{"formula": "monoclinic ScGaN2", "sg": "C2/m, no. 12", "xc": "DFT (PBE)", "mean electronic relative permittivity": 9.768, "long-wavelength refractive index (mean over directions)": 3.125}
{"formula": "triclinic In2GaAlSeS5", "sg": "P1, no. 1", "xc": "PET-OMat-S (machine-learned potential)", "transverse speed of sound in a polycrystal [km/s]": 2.380, "elastic Debye temperature [K]": 288.4}
{"formula": "wurtzite BN", "case": "neutral B monovacancy (V_B), 36-atom host supercell", "xc": "DFT (PBE)", "mean outward shift of the defect site's first shell of neighbours [Å]": 0.150, "largest shift of a host atom [Å]": 0.152}
{"formula": "orthorhombic WGeSi", "sg": "Cmcm, no. 63", "xc": "WC", "density of states within about 0.2 eV of the Fermi level [states/eV per atom]": 0.160}